Q: What does TASK give for an O vacancy near the interface of amorphous Al2O3 on amorphous InGa3Zn2O8 (3.9 Å into the amorphous InGa3Zn2O8 from interface 2, at a site bonded to 2 Ga + 1 Zn) (remark: one site in one model; a metastable level in HSE06; the glass itself may hold the carrier; a lower structure may be missing; the same calculation in HSE06 missed its lab check)?
A: The +2/+1 trap level above the valence band edge of amorphous InGa3Zn2O8 is 2.32 eV.

Q: What does r²SCAN give for oxygen vacancy (V_O) close to the interface between amorphous HfO2 and amorphous InGa3Zn2O8 (mixed Hf/In coordination (2 Hf, 1 In), 0.2 Å inside a-HfO2 from interface 1) (remark: one site in one model; one charge is only metastable; includes a wider rearrangement of the stack; a lower structure may be missing; the same calculation in HSE06 missed its lab check)?
A: The +2/0 trap level above the valence band edge of amorphous InGa3Zn2O8 is 2.97 eV.